DFT results

We ran DFT-PBEsol on CaS3 (space group Aea2) and found that its lowest optical phonon at the zone centre (negative if imaginary) is -55.43 cm⁻¹.

We ran PET-MAD-S 1.6 (machine-learned potential) on zirconium cobalt silicide (Zr2CoSi2) (space group C2/m) and found that its lowest optical phonon at the zone centre (negative if imaginary) is 120.1 cm⁻¹.

We ran DFT-HSE06 on CsCl-type InRh (space group Pm-3m) (-2% (001) biaxial strain) and found that its lowest optical phonon at the zone centre (negative if imaginary) is 169.3 cm⁻¹.

When In3BN2P2 (space group P-4m2) ((001)-plane biaxial strain: +1.5%, cell clamped out of plane) is calculated with DFT-PBEsol, the lowest optical phonon at the zone centre (negative if imaginary) is 69.18 cm⁻¹.

We ran PET-MAD-S 1.6 (machine-learned potential) on Sr2Ag3Al intermetallic (space group Cm) and found that its lowest optical phonon at the zone centre (negative if imaginary) is 61.10 cm⁻¹.

We ran HSE12s on white tin (elemental tin) (-3.6% [100] uniaxial strain) and found that its lowest optical phonon at the zone centre (negative if imaginary) is 48.27 cm⁻¹.

We ran DFT-PBEsol on CdSiAsP (space group I2_12_12_1) and found that its lowest optical phonon at the zone centre (negative if imaginary) is 52.51 cm⁻¹.

We ran DFT-r2SCAN on Fe5Co (space group Cmmm) (on the lattice of Fe5Ir) and found that its lowest optical phonon at the zone centre (negative if imaginary) is 157.5 cm⁻¹.

We ran PET-MAD-S 1.6+D3(BJ) (machine-learned potential) on AlAgSiSe4 (space group I-4) and found that its lowest optical phonon at the zone centre (negative if imaginary) is 50.29 cm⁻¹, its mean lattice thermal conductivity at 300 K is 2.083 W/(m K), its lattice thermal conductivity across the c axis at 300 K is 2.073 W/(m K), its lattice thermal conductivity along the c axis at 300 K is 2.102 W/(m K) and its mean lattice thermal conductivity at 300 K with a single isotope of each element is 2.117 W/(m K).

We ran Stillinger-Weber (force field) on Zn2SeTe (space group P3m1) (at 1 GPa) and found that its lowest optical phonon at the zone centre (negative if imaginary) is 30.51 cm⁻¹.

When TaCrSrBaO6 (space group F-43m) (at 2 GPa) is calculated with HSE12 (remark: not the ground state), the lowest optical phonon at the zone centre (negative if imaginary) is 88.59 cm⁻¹.

We ran DFT-PBEsol on ordered CdSn0.5Si0.5As2 (space group I-42m) (+3.6% strain along the [100] axis, no transverse cell relaxation) and found that its lowest optical phonon at the zone centre (negative if imaginary) is 46.15 cm⁻¹.

We ran DFT-PBEsol on In3Zn3Co3Zr2Hf (space group Imm2) (+1% (001) biaxial strain) and found that its lowest optical phonon at the zone centre (negative if imaginary) is 41.90 cm⁻¹.

When silver tetrathioarsenate (space group I-42m) is calculated with DFT-HSE06, the lowest optical phonon at the zone centre (negative if imaginary) is 20.18 cm⁻¹.

We ran PET-OMAD-S (machine-learned potential) on lead zinc selenide (PbZnSe2) (space group I-42d) (remark: doubtful: it relaxed to a cell whose proportions differ from the given one's by over 8%) and found that its lowest optical phonon at the zone centre (negative if imaginary) is 40.46 cm⁻¹.

We ran DFT-r2SCAN on ordered Ga0.5Al0.5BN2 (space group Amm2) and found that its lowest optical phonon at the zone centre (negative if imaginary) is 198.6 cm⁻¹, its mean lattice thermal conductivity at 300 K is 60.67 W/(m K) and its mean lattice thermal conductivity at 300 K with a single isotope of each element is 63.96 W/(m K).

We ran DFT (LDA) on NiAs-type scandium monotelluride (space group P6_3/mmc) (+2% (11-20) biaxial strain) and found that its lowest optical phonon at the zone centre (negative if imaginary) is 118.6 cm⁻¹.

When lanthanum tin nitride (LaSnN) (space group P4/nmm) is calculated with MACE-MPA-0 (machine-learned potential), the lowest optical phonon at the zone centre (negative if imaginary) is 46.61 cm⁻¹.

We ran r2SCAN+D3(BJ) on In2TeS4 (space group C2/m) and found that its lowest optical phonon at the zone centre (negative if imaginary) is -62.94 cm⁻¹.

We ran DFT-HSE06 on ordered CdSiP0.5Sb0.5As (space group C2) (+2% [010] uniaxial strain) and found that its lowest optical phonon at the zone centre (negative if imaginary) is 51.76 cm⁻¹.

We ran DFT-PBEsol on MoCu intermetallic (space group Pmma) and found that its lowest optical phonon at the zone centre (negative if imaginary) is -74.81 cm⁻¹.

When CuAu2In intermetallic (space group P4/mmm) is calculated with DFT-PBEsol, the lowest optical phonon at the zone centre (negative if imaginary) is 50.19 cm⁻¹, the resistivity from phonons at 300 K (in the basal plane) is 10.51 μΩ cm, the resistivity from phonons at 300 K (along c) is 10.04 μΩ cm, the electron-phonon coupling constant λ is 0.559 and the electrons' mean free path at 300 K is 9.033 nm.

We ran DFT-PBEsol on Ba2AuIn3 intermetallic (space group Cm) (at 8 GPa) and found that its lowest optical phonon at the zone centre (negative if imaginary) is 53.13 cm⁻¹.

When ThSe2Cl2 (space group C2/m) (+3% (001) biaxial strain) is calculated with r2SCAN+D3(BJ), the lowest optical phonon at the zone centre (negative if imaginary) is 28.34 cm⁻¹.